Calculated properties

elemental silicon (Si) in Fd-3m, Ir dopant on the Si lattice site at the Shockley partial with 30° between its line and Burgers vector, Burgers vector 1/6⟨112⟩, line along ⟨110⟩, glide plane (111), core structure: glide set, with its core atoms paired along the line, one defect per 15.4 Å of line by DFT (r2SCAN) => shortest bond length of Ir at the dislocation core in the -1 charge state 2.28 Å, Löwdin Q(Ir), core site, charge state -1 0.16 e, distance of the lowest-energy site from the dislocation core centre, charge state -1 0.7 Å, excess Voronoi volume of its most stable site in the clean dislocation core, for charge state -1 1.9 %